Calculated properties

* HgZn$_{6}$S$_{6}$Se in R3m, No. 160: WC ΔE$_{f}$ -0.7 eV per atom
* VPt3 in Fmmm: rSCAN theoretical E$_{gap}$ 0.0 eV
* SnPt$_{2}$AlSr in I$\bar{4}$m2, No. 119: DFT (PBEsol) softest optical mode frequency at q = 0 (negative if unstable) 80.07 cm-1, ab-plane electron-phonon resistivity at room temperature 11.50 uOhm cm, c-axis resistivity due to electron-phonon scattering at room temperature 25.21 uOhm cm, λ$_{ep}$ 0.395, electronic MFP λ$_{e}$ (T = 300 K) 8.920 nm
* SrZnOS (strontium zinc oxysulfide) in P6$_{3}$mc, No. 186, cell parameters taken from BaZnOS: HSE06 hybrid DFT theoretical min. direct gap 3.298 eV